DFT results

Crystal	Symmetry	System	Functional	Remark	Result
La2Zn4Al3Si	C222	Au substituting for Zn (site 2 of 3), 1 in 12	vdW-DF2	doubtful: it includes the strain energy of another functional's geometry	substitution energy -0.69 eV
Zr₂Fe₃Si	P6₃/mmc	-	PBEsol	-	N(E) within ~0.4 eV of EF 0.700 states/eV per atom; spin polarisation in the vicinity of the Fermi level -13.34 %; largest single-site spin moment (m_max) 1.546 μB
ilmenite-type nickel titanate	-	Au_Ti center, 1 out of 8	r2SCAN	-	total spin magnetic moment of the cell 15 μB; largest single-site spin moment (m_max) 1.648 μB
La₂Cu₄Ga₃Sn	C222	Zn_Ga center (5-fold site), 1 out of 9	PBEsol	-	lattice parameter along the a axis 6.036 Å; unit-cell parameter b 6.059 Å; c-axis lattice parameter 10.14 Å; average bond length at the dopant site (5 nearest neighbors) 2.488 Å; relative change in mean atomic volume 0.034 %
BaCuBiSe₃(0 1 0) surface	P2₁/m	4.2 Å thick	HSEsol	-	theoretical band gap Eg 2.13 eV
Mg₂Au₉Ag	P4/mmm	V_Ag⁰ center, 48-atom supercell, elemental reference states	OFR2	doubtful: it includes the strain energy of another functional's geometry	E_f 0.67 eV
La₂AsTe(1 1 0) surface	P4/mmm	9.4 Å thick	HSE06	doubtful	N(E) within ~0.2 eV of EF 0.252 states/eV per atom
SrCa₂Ga₂(1 0 0) surface	I4/mmm	7.3 Å thick	r²SCAN+SOC	doubtful: it includes the strain energy of another functional's geometry	surface energy σ 0.59 J/m²
SnGe₃Si₁₀	R3m	V_Ge⁰ center (site 1 of 3), 42-atom supercell, elemental reference states	HSE06	doubtful: it includes the strain energy of another functional's geometry	E_f 3.98 eV
LaTeSe₂O	P4/nmm	-	SevenNet-0 (machine-learned potential)	-	volume per atom 25.0 A^3/atom
ordered Cs₀.₄Li₀.₆At(0 1 0) surface	C2/m	4.8 Å thick	PBEsol	-	surface energy σ 0.11 J/m²
KRuO₃(10-11) surface	R-3m	4.5 Å thick	HSE06	doubtful: it includes the strain energy of another functional's geometry	surface energy σ 0.33 J/m²
Fe8CoNi	P3m1	-	MACE-MPA-0 (machine-learned potential)	-	bulk modulus 63 GPa
Ga2AlAs3	R3	Ge substituting for Al (site 1 of 2), 1 in 8	r2SCAN	doubtful	substitution energy 2.05 eV
TiFeTe	F-43m	neutral Te-on-Ti antisite, 48-atom cell, from the pure elements	LDA	doubtful: it includes the strain energy of another functional's geometry	E_f 3.53 eV
GeSi₈C₃	Pmm2	Si_C⁰ center (next to 1 C), 24-atom host supercell	GFN1-xTB (tight binding)	-	N(E) within ~0.4 eV of EF 0.166 states/eV per atom